Computed values

SevenNet-0 (machine-learned potential) predicts that Cd₅S₂Se₂Te (space group I-4m2) has a modulus of rigidity (Hill average) of 12.54 GPa, a Hill-averaged Young's modulus of 34.32 GPa, an elastic stiffness c11 of 63.03 GPa, an elastic stiffness c12 of 27.84 GPa, an elastic stiffness c13 of 38.52 GPa and an elastic stiffness c33 of 55.98 GPa. MACE-MPA-0 (machine-learned potential) predicts that SnCu₂Ag (space group P2₁/m) has a modulus of rigidity (Hill average) of 23.30 GPa and a Hill-averaged Young's modulus of 64.31 GPa. PET-OMAD-S (machine-learned potential) predicts that Zn₄MgHgS₄Se₂ (space group Cm) has a modulus of rigidity (Hill average) of 23.34 GPa, a Hill-averaged Young's modulus of 62.45 GPa, a highest Γ-point phonon frequency of the simulation cell of 354.3 1/cm, an energy of mixing ΔE_mix (reference states: HgZn₅S₄Se₂ and HgMg₅S₄Se₂, both in space group Cm) of 5.846 meV per atom, a ν (Hill average) of 0.338 and an aggregate compressional wave velocity V_P of 4.396 km/s. r²SCAN predicts that ordered Sn₀.₅Ge₀.₅O₂ (space group Pmmm) has a modulus of rigidity (Hill average) of 113.2 GPa, a Hill-averaged Young's modulus of 291.9 GPa, a ν (Hill average) of 0.290, an aggregate compressional wave velocity V_P of 7.644 km/s, a transverse elastic wave velocity in the polycrystal of 4.159 km/s and a Debye temperature Θ_D from the average sound velocity of 624.9 K. GGA-PBE predicts that BaSeS (space group Cc) has a modulus of rigidity (Hill average) of 12.30 GPa, a Hill-averaged Young's modulus of 32.74 GPa, a highest Γ-point phonon frequency of the simulation cell of 331.5 1/cm, an energy of mixing ΔE_mix (reference states: BaS₂ and BaSe₂, both in space group C2/c) of 19.66 meV per atom, a ν (Hill average) of 0.332 and an aggregate compressional wave velocity V_P of 3.370 km/s. GGA-PBEsol gives SnGe2N4 (space group I-42d) a modulus of rigidity (Hill average) of 70.60 GPa, a Hill-averaged Young's modulus of 181.2 GPa, a highest Γ-point phonon frequency of the simulation cell of 809.3 1/cm, an energy of mixing ΔE_mix (reference states: Sn₃N₄ and Ge₃N₄, both in space group I-43d) of 12.83 meV per atom, a ν (Hill average) of 0.283 and a hardness (Vickers, empirical estimate) of 10.66 GPa. GFN1-xTB (tight binding) predicts that ZrGeSi₄N₈ (space group Pm) has a modulus of rigidity (Hill average) of 48.81 GPa, a Hill-averaged Young's modulus of 129.7 GPa, a highest Γ-point phonon frequency of the simulation cell of 995.9 1/cm, a ν (Hill average) of 0.329, an aggregate compressional wave velocity V_P of 7.051 km/s and a transverse elastic wave velocity in the polycrystal of 3.562 km/s. GGA-PBE gives 3C-GaP a modulus of rigidity (Hill average) of 51.06 GPa, a Hill-averaged Young's modulus of 125.4 GPa, an elastic stiffness c11 of 125.2 GPa, an elastic stiffness c12 of 52.56 GPa, an elastic stiffness c44 of 64.14 GPa and a highest Γ-point phonon frequency of the simulation cell of 348.8 1/cm. Experimentally, it has a shear modulus of 58 GPa (zincblende, isotropic polycrystal average), a Young's modulus of 140 GPa, a C11 of 141.2 GPa (zincblende, single crystal, 300 K, n-type, 1-8e16 cm-3), a C12 of 62.53 GPa (single crystal, 300 K) and a C44 of 70.33 GPa (single crystal, 300 K). PET-OMat-S (machine-learned potential) gives Ga5P2As2Sb (space group I-4m2) a modulus of rigidity (Hill average) of 38.69 GPa, a Hill-averaged Young's modulus of 95.66 GPa, an elastic stiffness c11 of 118.6 GPa, an elastic stiffness c12 of 21.32 GPa, an elastic stiffness c13 of 42.09 GPa and an elastic stiffness c33 of 95.80 GPa. r²SCAN+D3(BJ) predicts that Na₄H₃F (space group Pm-3m) has a modulus of rigidity (Hill average) of 26.03 GPa, a Hill-averaged Young's modulus of 61.60 GPa, an energy of mixing ΔE_mix (reference states: NaF and NaH, both in space group Fm-3m) of 6.794 meV per atom, a ν (Hill average) of 0.183, an aggregate compressional wave velocity V_P of 6.048 km/s and a transverse elastic wave velocity in the polycrystal of 3.766 km/s. MACE-MPA-0 (machine-learned potential) predicts that calcite-type ScBO₃ has a modulus of rigidity (Hill average) of 75.64 GPa, a Hill-averaged Young's modulus of 194.3 GPa, an elastic stiffness c11 of 323.0 GPa, an elastic stiffness c12 of 126.6 GPa, an elastic stiffness c13 of 88.26 GPa and an elastic stiffness c33 of 177.0 GPa. GGA-PBE predicts that Nb₂TaP₃ (space group C2) has a modulus of rigidity (Hill average) of 113.8 GPa, a Hill-averaged Young's modulus of 285.6 GPa and a ν (Hill average) of 0.255. PET-OMat-S (machine-learned potential) gives InAl₂B₃Sb₃As₃ (space group Cm) a modulus of rigidity (Hill average) of 31.11 GPa, a Hill-averaged Young's modulus of 79.55 GPa, a highest Γ-point phonon frequency of the simulation cell of 545.0 1/cm, an energy of mixing ΔE_mix (reference states: Al₂InB₃Sb₆ and Al₂InB₃As₆, both in space group Cm) of 76.22 meV per atom, a ν (Hill average) of 0.279 and a hardness (Vickers, empirical estimate) of 4.698 GPa. PET-OMat-S (machine-learned potential) predicts that ScMgCaGe₂ (space group Cmmm) has a modulus of rigidity (Hill average) of 45.29 GPa, a Hill-averaged Young's modulus of 108.6 GPa and a highest Γ-point phonon frequency of the simulation cell of 267.3 1/cm. PET-OMAD-S (machine-learned potential) gives Pt₃Pd₅Ge₄Si₄ (space group Cm) a modulus of rigidity (Hill average) of 56.29 GPa, a Hill-averaged Young's modulus of 150.7 GPa, a highest Γ-point phonon frequency of the simulation cell of 383.7 1/cm and an energy of mixing ΔE_mix (reference states: Pd₂GeSi and Pt₂GeSi, both in space group Pmn21) of -12.56 meV per atom. PET-MAD-S 1.6 (machine-learned potential) gives GaAl₂PAs₂ (space group P1) a modulus of rigidity (Hill average) of 42.01 GPa, a Hill-averaged Young's modulus of 105.0 GPa, a highest Γ-point phonon frequency of the simulation cell of 419.0 1/cm, an energy of mixing ΔE_mix (reference states: Ga₃PAs₂ and Al₃PAs₂, both in space group P3m1) of 1.743 meV per atom, a ν (Hill average) of 0.250 and a hardness (Vickers, empirical estimate) of 6.344 GPa.